First-principles data

[MS2] Ti2MoPd (Fm-3m, #225): average volume per atom = 15.3 A^3/atom
[DFT-PBEsol] CoNiSn4 (R-3m, #166): lowest optical-branch frequency at the BZ center (negative for an imaginary mode) = 78.58 cm-1
[DFT-PBEsol] Cs3KRb2Au3Br3 (Cm, #8): θ_D^el = 102.7 K
[PET-OMAD-S (machine-learned potential)] AlCdPt2In2 (P-4m2) (remark: without LO-TO splitting): highest phonon wavenumber at q = 0 (without LO–TO splitting) = 231 cm-1
[PET-OMat-S (machine-learned potential)] La2PdCu (P4/mmm): lowest optical-branch frequency at the BZ center (negative for an imaginary mode) = 41.09 cm-1
[PET-MAD-S 1.6 (machine-learned potential)] La2Zr3Zn2 (R3m, #160): elastic stiffness coefficient c44 = 10.29 GPa, Hill-averaged Poisson ratio = 0.356, longitudinal wave speed c_L in a polycrystal = 3.452 km s⁻¹, polycrystalline shear wave velocity = 1.632 km s⁻¹, θ_D^el = 188.3 K
[SevenNet-0 (machine-learned potential)] SiWO5 (C2/c, #15): compression modulus = 70 GPa
[HSE12s] TaVGe (P-62m, #189): density of states within about 0.2 eV of the Fermi energy = 0.125 states/eV per atom, spin polarization around the Fermi energy = -14.61 %, maximum atom-resolved spin moment = 1.871 μB
[DFT-PBEsol] Hg2AgAlS4 (I-42m): elastic stiffness coefficient c33 = 76.84 GPa, elastic stiffness coefficient c44 = 24.38 GPa, Hill-averaged Poisson ratio = 0.376, longitudinal wave speed c_L in a polycrystal = 3.880 km s⁻¹, polycrystalline shear wave velocity = 1.730 km s⁻¹, θ_D^el = 204.4 K
[HSE06+D3(BJ)] V4I5Br3 (Cm) (remark: not the ground state): theoretical band gap E_g = 3.56 eV
[DFT-r2SCAN] VTaP2 (Imm2, #44): volumetric mass density = 8.398 g/cm³, nearest-neighbor distance averaged over all atoms = 2.435 angstrom, lattice parameter a = 3.217 angstrom, lattice parameter b = 3.279 angstrom, lattice constant c = 11.02 angstrom, Ta-site bond length averaged over the 6 nearest neighbours = 2.507 angstrom
[EV93] RbYSTe (R3m, #160): reciprocal of the direction-averaged inverse hole effective mass = 0.487 m_0
[DFT-HSE06] NaRb2TlCl6 (R-3, #148) (remark: doubtful): reciprocal of the direction-averaged inverse hole effective mass = 1.895 m_0
[DFT-PBEsol] SrGaAlS4 (P4/nbm, #125): elastic stiffness coefficient c13 = 18.35 GPa, elastic stiffness coefficient c33 = 115.9 GPa, elastic stiffness coefficient c44 = 21.47 GPa, Hill-averaged Poisson ratio = 0.245, longitudinal wave speed c_L in a polycrystal = 4.665 km s⁻¹, polycrystalline shear wave velocity = 2.712 km s⁻¹
[rVV10] CrFeSe2 (P-4m2, #115) (remark: not the ground state; without LO-TO splitting): highest phonon wavenumber at q = 0 (without LO–TO splitting) = 332 cm-1
[PBEsol on HSE06 bands with spin–orbit coupling] Al2BP3 (P3m1): spherically averaged electron mobility μ_n (300 K) = 438.3 cm²/(V s), electron mobility (⊥ c, 300 K) = 402.5 cm²/(V s), μ_n (∥ c, T = 300 K) = 509.8 cm²/(V s), average in-plane electron mobility at 300 K (strain plane) = 402.5 cm²/(V s), μ_n (300 K, normal to strain plane) = 509.8 cm²/(V s), p-type carrier mobility at 300 K (orientational average) = 188.9 cm²/(V s)
[BEEF-vdW] FeRuPt4 (Cmmm, #65): net spin moment = 0.70 μ_B/atom
[DFT-PBEsol] CdCN2 (I-42d, #122), on the lattice of ZnCN2 (remark: without LO-TO splitting): highest phonon wavenumber at q = 0 (without LO–TO splitting) = 2092 cm-1
[PET-OMAD-S (machine-learned potential)] MoPt2-type WPt2, +2% biaxial strain in the (001) plane (remark: without LO-TO splitting): highest phonon wavenumber at q = 0 (without LO–TO splitting) = 191 cm-1
[DFT-r2SCAN] Sc2As (P4/nmm, #129): lattice parameter a = 3.987 angstrom, lattice constant c = 7.474 angstrom, volumetric mass density = 4.607 g/cm³, nearest-neighbor distance averaged over all atoms = 2.777 angstrom
[DFT-HSE06] MgNiO2 (Pmmm, #47), -1.5% uniaxial strain along [001]: lattice parameter a = 2.969 angstrom, lattice parameter b = 2.971 angstrom, lattice constant c = 4.113 angstrom, volumetric mass density = 5.264 g/cm³, nearest-neighbor distance averaged over all atoms = 2.057 angstrom, min. Mg–1NN distance = 2.057 angstrom
[DFT-r2SCAN] B20 PtAl (P213): average volume per atom = 14.5 A^3/atom
[DFT-PBEsol] Rb2KBr3 (P-3m1, #164): average volume per atom = 38.4 A^3/atom
[DFT-r2SCAN] rock-salt CdS (Fm-3m, #225), +2% biaxial strain in the (001) plane, other dimensions held: nearest-neighbor distance averaged over all atoms = 2.730 angstrom, min. S–1NN distance = 2.730 angstrom, longest S–X distance (X = first-shell neighbor) = 2.784 angstrom
[DFT-r2SCAN] MgC2 (P4_2/mnm, #136), -0.8% biaxial strain in the (110) plane: out-of-plane strain normal to (110) = 0.227 %
[MACE-MPA-0 (machine-learned potential)] Nb5Cu (P4/mmm, #123): Hill shear modulus = 38.58 GPa, Hill Young's modulus E_H = 107.7 GPa, elastic stiffness coefficient c11 = 241.4 GPa, elastic stiffness coefficient c12 = 139.9 GPa, elastic stiffness coefficient c13 = 134.8 GPa, elastic stiffness coefficient c33 = 242.3 GPa
[DFT-HSE06] Sc4InSnC2 (P-6m2): theoretical band gap E_g = 0.00 eV
[LAK] Ta2SiGe (Amm2): theoretical band gap E_g = 0.00 eV
[DFT-r2SCAN] Li4OCl2 (I4/mmm, #139) (remark: without LO-TO splitting): highest phonon wavenumber at q = 0 (without LO–TO splitting) = 600 cm-1
[DFT-r2SCAN] CsCl-type PdLi (Pm-3m): density of states within about 0.2 eV of the Fermi energy = 0.303 states/eV per atom, Fermi-surface average of v_F = 8.408 10⁵ m/s
[DFT-HSE06] InTaO4 (Cmmm, #65), +1.5% biaxial strain in the (001) plane: lattice parameter a = 6.848 angstrom, lattice parameter b = 7.103 angstrom, lattice constant c = 3.114 angstrom, volumetric mass density = 7.888 g/cm³, nearest-neighbor distance averaged over all atoms = 2.012 angstrom, min. In–1NN distance = 2.127 angstrom
[r²SCAN+SOC] TaPt2Cu (I4/mmm): density of states within about 0.2 eV of the Fermi energy = 0.296 states/eV per atom, Fermi-surface average of v_F = 3.106 10⁵ m/s